Calculated properties

- V_O with 2 added H near the a-HfO2/a-SiO2 interface, 0.8 Å into the amorphous SiO2 from interface 1: r²SCAN (remark: one site in one model; the passivant doesn't stay bonded at the defect; an unsure charge correction; the same calculation in HSE06 missed its lab check) +4/+2 trap level above the valence band edge of amorphous HfO2 1.04 eV
- near-interfacial V_O in an amorphous HfO2/Al2O3 bilayer, both layers amorphous, 3.0 Å into the amorphous HfO2 from interface 1, at a site bonded to 3 Hf: HISS (remark: one site in one model; a metastable level in HSE06; the same calculation in HSE06 missed its lab check) +1/0 trap level above the valence band edge of amorphous HfO2 4.48 eV
- near-interface N_O in an a-HfO2/a-InGaZn4O7 stack, 0.8 Å into the amorphous InGaZn4O7 from interface 2, at a site bonded to 1 Hf + 1 In + 2 Zn: HSE06 (remark: one site in one model; a metastable level; the glass itself may hold the carrier; includes a wider rearrangement of the stack; not converged with the cell's size; this method missed its lab check) +2/+1 trap level above the valence band edge of amorphous HfO2 2.35 eV, CTL (+2/+1) depth below the a-HfO2 CBM 3.20 eV
- near-interfacial V_O in an amorphous La2O3/HfO2 bilayer, both layers amorphous, 0.5 Å into the amorphous HfO2 from interface 1, at a site bonded to 2 Hf + 2 La: HSE06 (remark: one site in one model; the glass itself may hold the carrier; this method missed its lab check) -1/-2 trap level above the valence band edge of amorphous HfO2 5.09 eV, CTL (-1/-2) depth below the a-HfO2 CBM 0.47 eV